First-principles data

formula; space group; method; result
lanthanum iridium germanide LaIr4Ge6; I-42m; r2SCAN; states at the Fermi level 0.20 per eV per atom
Y8PdGa2; C2/m; r2SCAN; "unscreened plasma energy of free electrons 1.77 eV; least unscreened plasma energy over polarisations 1.63 eV; lowest plasmon 12.57 eV; plasmonic quality −ε1/ε2 at 633 nm 0.15; sunlight absorbed by an opaque piece 44 %; daylight through a 10 nm film 30 %"
Mg6Ga5N; R-3c; r2SCAN; volume 17.9 Å³/atom
silver bismuth platinum oxide AgBi2PtO6; R3; r2SCAN; resistivity times mean free path along worst axis 33.9 ×10⁻¹⁶ Ω m²
vanadium nitride V32N3; P2/m; r2SCAN; calculated band gap 0.00 eV
cesium rubidium lead sulfide CsRbPbS2; C2/m; HSE06; calculated band gap 1.58 eV
C16H6F4N4; P21/c; r2SCAN+rVV10; "mean Bader charge (C) 0.28 e; mean Bader charge (H) 0.26 e; mean Bader charge (N) -0.84 e; mean Bader charge (F) -0.68 e"
As2 O8 Pu1 Rb3; C2/m; HSE06; calculated band gap 3.32 eV
C8H12Cl4N4S2Zn; P-1; r2SCAN+rVV10; nearest neighbours (Zn–Cl) 2.25 Å
Ag2 Cs2 Po4 Zr1; C222; r2SCAN+rVV10; "field gradient Vzz (Cs) -3.25 ×10²¹ V/m²; field gradient's asymmetry (Cs) 0.33; quadrupole coupling size (Cs) 0.270 MHz; highest NQR line (Cs) 0.057 MHz; field gradient Vzz (Zr) -0.39 ×10²¹ V/m²; field gradient's asymmetry (Zr) 0.18"
Fe2Ru4GaAl; P4/mmm; r2SCAN; "mean Bader basin volume (Fe) 10.0 Å³; mean Bader basin volume (Ru) 17.3 Å³; mean Bader basin volume (Ga) 11.0 Å³; mean Bader basin volume (Al) 5.1 Å³"
La2NiPd; P21/m; r2SCAN; resistivity times mean free path along worst axis 17.5 ×10⁻¹⁶ Ω m²
Ca3BiAs; Pmmn; r2SCAN+rVV10; "gap slope with pressure -29.3 meV/GPa; calculated gap slope with log volume 1.19 eV; calculated least direct gap slope with log volume 1.19 eV; hydrostatic bulk modulus 40.7 GPa"
B5 Ni12 Si1; Immm; r2SCAN; resistivity times mean free path along worst axis 19.2 ×10⁻¹⁶ Ω m²
C8H12BiCu2I5N4; P-1; r2SCAN+rVV10; mean electron effective mass 3.50 m_e
scandium molybdenum oxide ScMoO2; C2/c; r2SCAN+U; "elastic constant (C44) 80.6 GPa; elastic constant (C55) 44.6 GPa; elastic constant (C66) 38.0 GPa; elastic constant (C15) 32.1 GPa; elastic constant (C25) 5.9 GPa; elastic constant (C35) -13.1 GPa"